Simulation summary

## LiNbO3-type LiReO3, (11-20) facet, film 7.6 angstroms in thickness
HSE06 hybrid DFT results
calculated band-gap energy: 0.0 eV

## NiPd3Au3In2 (space group Cm, #8)
HSE06 hybrid DFT results
calculated band-gap energy: 0.0 eV

## Np2Se5 (space group P42/nmc, #137), (001) facet, film 5.2 angstroms in thickness
r2SCAN meta-GGA results
calculated band-gap energy: 0.0 eV

## Cu2InSe2S (space group Cc, #9)
HSE12s results
calculated band-gap energy: 0.0 eV

## Cu2P (space group Fm-3m, #225), (111) facet, film 15.6 angstroms in thickness
DFT-LDA results
calculated band-gap energy: 0.0 eV

## TiNb5Mo6 (space group Immm, #71)
vdW-DF3-opt2 results
calculated band-gap energy: 0.0 eV

## La5CoAu2 (space group Pbam, #55), (100) facet, film 4.5 angstroms in thickness
HSE06 hybrid DFT results
calculated band-gap energy: 0.0 eV

## In3Se (space group R-3m), (11-20) surface, 9.8 Å film
vdW-DF3-opt1 results
calculated band-gap energy: 0.0 eV

## Zr2Pd4ZnAl (space group P-3m1)
HSE06 hybrid DFT results
calculated band-gap energy: 0.0 eV

## MgAg3In3 (space group R-3, #148)
HSE06 hybrid DFT results
calculated band-gap energy: 0.0 eV

## SrCaAuAl (space group Amm2)
BLYP results
calculated band-gap energy: 0.0 eV

## Y2Rh2Zn (space group Immm), (010) surface, 11.6 Å film
HSE06 hybrid DFT results
calculated band-gap energy: 0.0 eV